{"compound": "NbN(100), bare before modification, with each of 2.6 N per nm² replaced by 3 F", "system": "surface unit cell of 0.78 nm²", "method": "r2SCAN+rVV10", "remark": "from a provisional projection", "mean ICOHP for F-Nb pairs where the added F binds to 1 Nb [eV]": -6.60, "mean F-Nb bond order (ICOBI) for added F bonded to 1 Nb": 0.82}
{"compound": "(0001) surface of β-Si3N4 with OH and NH coverages of 6.0 and 6.0 nm⁻²", "system": "Zr atom (in C12H33N4Zr; bonded to 4 N, and to O of the surface) of reacted Zr(NEtMe)4 (turned into C12H33N4Zr (with H from the slab, on O)), θ = 0.67 nm⁻²", "method": "PBEsol ΔSCF on r2SCAN+rVV10 geometries", "remark": "not checked against measurements; the surface is metastable, as it has a lower form; other products may be lower; less sure for a transition metal in a compound", "core-level Zr 3d5/2 binding-energy shift (relative to Zr bonded to 4 N in gaseous Zr(NEtMe)4) [eV]": 0.49}
{"compound": "gas-phase reaction of MoF5 with Al(N(CH3)2)3 giving Mo(N(CH3)2)F4 and Al(N(CH3)2)2F by ligand exchange", "method": "r2SCAN-D4//ωB97X-D3(BJ)", "remark": "not checked against measurements; a lower saddle may exist", "enthalpy of TS 2 of 2 at 298 K relative to the separated reactants, doublet surface [kJ/mol]": -194.2}
{"compound": "wurtzite GaN", "space_group": "P6_3mc", "system": "germanium-fluorine pair (Ge_{Ga}–F_{i}), charge 0, Cs symmetry, local vibrational mode: the 5th highest of 8 found about its light atoms, mostly of atoms other than the defect's F, in a phonon gap", "method": "r²SCAN", "remark": "its lab check passed, but had no case like this; further local modes may be missing", "vibrational frequency in the harmonic approximation [cm⁻¹]": 517}
{"compound": "gas-phase reaction CuCp(PH3) → CuCp + PH3", "method": "ωB97M-V//PBE0-D3(BJ)", "remark": "this method missed its lab check", "Gibbs free energy of reaction at 700 K and 1 bar [kJ/mol]": 60}
{"compound": "m-HfO2", "system": "barium-copper pair (Ba_{Hf}–Cu_{i}), charge +1, spin 1, about C1 symmetry, nucleus: Hf with 7 O at 2.03 to 2.37 Å, 3.35 Å from the atom with the most spin", "method": "HSE", "Voronoi spin population of the atom [electrons]": -0.013, "local s-channel spin population (PAW-sphere projection) [electrons]": -0.001, "p contribution to the site's PAW-sphere spin magnetisation [electrons]": -0.001, "integrated d spin density inside the atomic PAW sphere [electrons]": -0.013}
{"compound": "bare Ru(0001)", "system": "surface Ru atom (bonded to H and 9 Ru, and to C of the adsorbate; level with the adsorbate-free surface's top heavy atom; one of 4 alike) beside intact adsorbed HfCp2Me2, coverage 0.99 per nm²", "method": "r2SCAN on r2SCAN+rVV10 geometries", "remark": "partly dissociated, with a bond stretched by over 18%", "ground-state Bader charge of Ru [e]": 0.03, "Bader charge of Ru with the core hole (hole charge included) [e]": -0.25, "initial-state ΔBE(Ru 3d5/2) range across like atoms (max − min) [eV]": 0.08}
{"compound": "hexagonal La2O3", "system": "iron-on-lanthanum substitution (Fe_{La}), spin state with total moment 4 μB for defect charge -1 and 3 μB for defect charge -2", "method": "r²SCAN", "remark": "it has rearranged away from the named sites; one vibration describes it poorly; such values missed their lab check", "Huang–Rhys factor in charge state -1, starting from the geometry of charge state -2": 38, "effective phonon energy ħΩ in charge state -1, along the -1/-2 configuration coordinate [meV]": 39, "effective phonon energy ħΩ in charge state -2, along the -1/-2 configuration coordinate [meV]": 19}
{"compound": "(101) face of alpha-cristobalite SiO2 carrying 4.9 hydroxyls per square nanometre as single silanols", "system": "C atom (in C5H5Mn; bonded to H, 2 C and Mn; one of 5 alike) of the adsorbed product of the step O-H* + MnCp2 → O-Mn(C5H5)* + CpH, θ = 0.61 nm⁻²", "method": "r2SCAN+rVV10", "remark": "the product may have lower forms", "d(C–H) [angstrom]": 1.08, "length of the C–C bond [angstrom]": 1.42, "d(C–Mn) [angstrom]": 2.37, "vertical offset Δz from the highest non-H atom of the pre-adsorption surface [angstrom]": 3.2}
{"compound": "gaseous MoCl(CO)5", "system": "name: pentacarbonylchloromolybdenum", "method": "G0W0@ωB97X-D3(BJ)//ωB97X-D3(BJ)", "remark": "not checked against measurements", "BE of occupied level 1 (levels counted from the highest, degeneracies grouped) [eV]": 8.0, "BE of occupied level 2 (levels counted from the highest, degeneracies grouped) [eV]": 8.3, "BE of occupied level 3 (levels counted from the highest, degeneracies grouped) [eV]": 8.6, "BE of occupied level 4 (levels counted from the highest, degeneracies grouped) [eV]": 9.0, "BE of occupied level 5 (levels counted from the highest, degeneracies grouped) [eV]": 10.3, "BE of occupied level 6 (levels counted from the highest, degeneracies grouped) [eV]": 10.8}
{"compound": "1.4×10²¹ cm⁻³ Cd-doped GaAlAs2 (P-4m2 host, Al-site dopant fraction 12.5%)", "system": "atomically ordered alloy, neutral dopants on a regular lattice, r2SCAN cell of the dopant-free crystal, SOC off", "method": "HSE06 on r2SCAN geometries", "remark": "this method missed its lab check", "absorption-edge blueshift [eV]": 0.175}
{"compound": "amorphous oxide of In and Zn in the atomic ratio 1:1", "system": "O atom (bonded to 3 In and 1 Zn; 2.98 Å from the defect) at interstitial H (charge +1; as a hydroxyl; nearest metals Zn at 2.2 Å, In at 2.6 Å, In at 2.7 Å, In at 2.7 Å and In at 2.9 Å)", "method": "r²SCAN", "remark": "such values missed their lab check; a learned potential made the glass", "¹⁷O quadrupole coupling constant (C_Q) [MHz]": 3.46, "asymmetry η_Q of the quadrupole coupling tensor": 0.84}
{"compound": "a-In–Ga–Zn–O with cation ratio In:Ga:Zn = 1:1:2", "system": "metal atom (of those within 4 Å) whose 1s level changes most at interstitial H (charge +1)", "method": "r²SCAN", "remark": "such values missed their lab check, which had only other elements; a learned potential made the glass; some sites include a lasting rearrangement of the glass", "mean abs(C_Q) of ¹¹⁵In over 6 sites where the atom is In [MHz]": 189, "min abs(C_Q) for ¹¹⁵In over 6 sites where that atom is In [MHz]": 100, "maximum magnitude of the ¹¹⁵In quadrupolar coupling constant C_Q over 6 In sites [MHz]": 337, "standard deviation (1σ) of the magnitude of the ¹¹⁵In quadrupolar coupling constant C_Q over 6 In sites [MHz]": 90}
{"compound": "gas-phase dissociative ionization e⁻ + SiF2(NHtBu) → SiF(NHtBu) + F⁺ + 2 e⁻", "method": "CCSD(T)//ωB97X-D3(BJ)", "remark": "not checked against measurements", "reaction threshold energy from thermochemistry at 0 K [eV]": 21.84}
{"compound": "amorphous In-Ga-Zn oxide (In:Ga:Zn = 4:1:1)", "system": "O atom (bonded to 4 In; 3.32 Å from the defect) at interstitial H (charge -1; as a hydroxyl; nearest metals In at 2.6 Å, In at 2.6 Å, In at 2.7 Å, Ga at 3.1 Å and In at 3.1 Å)", "method": "r²SCAN", "remark": "not checked against measurements; a learned potential made the glass; metals trap two of the electrons, and in HSE06 such forms are almost never as stable as charge +1; includes a lasting rearrangement of the glass; without the cell's charged background, about 0.2 eV higher per unit of positive charge; with the core hole its sign may differ", "ΔE_B(O 1s, initial state) with respect to the pristine-film O average [eV]": -0.20, "initial-state chemical shift of the O 1s XPS binding energy from the same atom's defect-free value [eV]": 0.18}
{"compound": "the reaction Mo(CH2CHCH2)Cp(CO)2* → Mo(CH2CHCH2)(CO)2* + (Cp)* on Mo(110) precovered with 9.1 NH per nm²", "system": "1.75 nm² cell", "method": "harmonic transition-state theory on r2SCAN+rVV10//rev-vdW-DF2", "remark": "the same calculation in rev-vdW-DF2 missed its lab check on clean surfaces' barriers; the layer has a lower arrangement that the search missed; the layer rearranges into a higher form than its reference, and a lower one may exist; a lower path may have been missed; may be too fast, as any rise to the separated fragments isn't counted; DFT didn't follow the whole path", "log10 of the forward rate constant in s⁻¹ at 200 °C": -17.1, "log10 of the forward rate constant in s⁻¹ at 300 °C": -11.6, "log10 of the forward rate constant in s⁻¹ at 400 °C": -7.8, "decadic logarithm of the reactive sticking coefficient at 300 °C in the absence of blocking by the layer": -1.0}